trigonal In₂PAs (P3m1, no. 156), Ge_{P} defect, 25% Ge-doped; revTPSS; calculated E_LUMO − E_HOMO 0.000 eV
trigonal Zn₅CdS₃Se₃ (P3m1, no. 156), P_{S} defect (site 2 of 3), 1 out of 9; HSE; calculated E_LUMO − E_HOMO 0.000 eV
rhombohedral SnGeSSe (R3m, no. 160), neutral V_{S} defect, supercell size: 28 atoms; WC; calculated E_LUMO − E_HOMO 0.000 eV
trigonal AlIn₂AsSb₂ (P3m1, no. 156), Mg_{In} defect (next to 1 As and 3 Sb), at a (0001) biaxial strain of +2% (ordered structure's axes), site fraction 1/8; GGA-PBEsol; calculated E_LUMO − E_HOMO 0.000 eV
monoclinic CaCH₂O₃Cl (C2/m, no. 12), Te_{Cl} defect, 1 out of 4; HSE06@PBE; calculated E_LUMO − E_HOMO 1.199 eV; net magnetic moment of the simulation cell (spin only) 1 μB; largest atomic spin magnetic moment 0.351 μB
CdO (P42/mnm); r²SCAN; calculated E_LUMO − E_HOMO 0.165 eV
zinc-blende HgSe (F-43m), neutral Hg-on-Se antisite, 32-atom cell; GGA-PBEsol; calculated E_LUMO − E_HOMO 0.000 eV
rutile GeO2 (P42/mnm), N substituting for O, 1 in 16; HSE06@PBE; calculated E_LUMO − E_HOMO 2.732 eV; net magnetic moment of the simulation cell (spin only) 1 μB; largest atomic spin magnetic moment 0.300 μB
trigonal Ga₃InTe₄ (P3m1, no. 156), As_{Te} defect (site 1 of 4), 25% As-doped; HSE; calculated E_LUMO − E_HOMO 0.000 eV
AlBP2 (P3m1), neutral P vacancy (site 5 of 6), 48-atom cell; GGA-PBE; calculated E_LUMO − E_HOMO 0.000 eV
hexagonal SnGe (P6₃mc, no. 186), P_{Ge} defect, 12.5% P-doped; r²SCAN; calculated E_LUMO − E_HOMO 0.000 eV
rhombohedral Ge₃Sn₂SiN₈ (R3̄m, no. 166), Bi_{Sn} defect, 1 out of 4; DFT-LDA; calculated E_LUMO − E_HOMO 0.000 eV
SnGe4Si (P3m1); vdW-DF-cx; calculated E_LUMO − E_HOMO 0.000 eV
rhombohedral graphite (C) (R-3m), neutral C vacancy, 32-atom cell; DFT-LDA (remark: doubtful: the moment doesn't fit the electron count, so bands are partly filled on this k-mesh); calculated E_LUMO − E_HOMO 0.000 eV
hexagonal MoWSe₄ (P6̄m2, no. 187), neutral Wᵢ defect, supercell size: 24 atoms; GFN1-xTB (tight binding); calculated E_LUMO − E_HOMO 0.000 eV
orthorhombic RuZrO₄ (Cmmm, no. 65), neutral V_{Ru} defect, supercell size: 24 atoms; GGA-PBEsol (remark: doubtful: the moment doesn't fit the electron count, so bands are partly filled on this k-mesh); calculated E_LUMO − E_HOMO 0.000 eV
wurtzite zinc sulfide, Fe_{Zn} defect, 5.56% Fe-doped; HSE; calculated E_LUMO − E_HOMO 3.202 eV; net magnetic moment of the simulation cell (spin only) 4 μB; largest atomic spin magnetic moment 3.517 μB
monoclinic Pb₃Sn₂SSe₄ (Cm, no. 8), In_{Pb} defect (site 1 of 3), 11.1% In-doped; rev-vdW-DF2; calculated E_LUMO − E_HOMO 0.000 eV
SnSi9 (Cm), neutral Sn-on-Si antisite (site 6 of 9), 30-atom cell; GFN1-xTB (tight binding); calculated E_LUMO − E_HOMO 0.000 eV
trigonal Ga₃NP₂ (P3m1, no. 156), O_{N} defect, 1 out of 4; GGA-PBEsol; calculated E_LUMO − E_HOMO 0.000 eV
tetragonal InSc₃N₄ (I4/mmm, no. 139), Hg_{In} defect, 1 out of 4; PBE0 (remark: doubtful: a missing or small moment may come from starting with too little spin, or none); calculated E_LUMO − E_HOMO 0.000 eV; net magnetic moment of the simulation cell (spin only) 0.001 μB; largest atomic spin magnetic moment 0.000 μB
cubic GaAuScY (P4̄3m, no. 215); GGA-PBEsol; calculated E_LUMO − E_HOMO 0.000 eV
monoclinic FeKSe₂ (C2/c, no. 15), neutral V_{Fe} defect, supercell size: 32 atoms; r2SCANh; calculated E_LUMO − E_HOMO 0.762 eV; net magnetic moment of the simulation cell (spin only) 2 μB; largest atomic spin magnetic moment 3.542 μB
monoclinic Al₃Ga₃As₂Sb₄ (Cm, no. 8); GGA-PBEsol; calculated E_LUMO − E_HOMO 0.000 eV
2H-molybdenum diselenide (P6₃/mmc, no. 194), neutral Moᵢ defect, supercell size: 24 atoms; HSE (remark: doubtful: the moment doesn't fit the electron count, so bands are partly filled on this k-mesh); calculated E_LUMO − E_HOMO 0.000 eV; net magnetic moment of the simulation cell (spin only) 4.5 μB; largest atomic spin magnetic moment 2.859 μB
orthorhombic TiZrS₄ (Pmmn, no. 59), Bi_{Ti} defect, 1 out of 4; GGA-PBE; calculated E_LUMO − E_HOMO 0.000 eV
WMoS3Te (P3m1), neutral Mo-on-Te antisite, 24-atom cell; HSE; calculated E_LUMO − E_HOMO 0.031 eV; net magnetic moment of the simulation cell (spin only) 2 μB; largest atomic spin magnetic moment 1.786 μB
Be3CdO4 (Pm), Ag substituting for Cd, 1 in 4; PBEsol0; calculated E_LUMO − E_HOMO 1.882 eV; net magnetic moment of the simulation cell (spin only) 1 μB; largest atomic spin magnetic moment 0.373 μB
ilmenite nickel titanate (R3̄, no. 148), Fe_{Ni} defect, 12.5% Fe-doped; HSE (remark: not the ground state); calculated E_LUMO − E_HOMO 1.922 eV; net magnetic moment of the simulation cell (spin only) 18 μB; largest atomic spin magnetic moment 3.671 μB
trigonal AlCuTi (P3m1, no. 156), neutral Cu_{Ti} defect, supercell size: 27 atoms; DFT-LDA; calculated E_LUMO − E_HOMO 0.000 eV
monoclinic TiSi₂O₆ (C2, no. 5), P_{O} defect (site 3 of 3), 1 out of 24; HSE; calculated E_LUMO − E_HOMO 2.312 eV; net magnetic moment of the simulation cell (spin only) 1 μB; largest atomic spin magnetic moment 0.351 μB
hexagonal tungsten disilicide (P6₂22, no. 180), Mn_{W} defect, 1 out of 9; GGA-PBEsol; calculated E_LUMO − E_HOMO 0.000 eV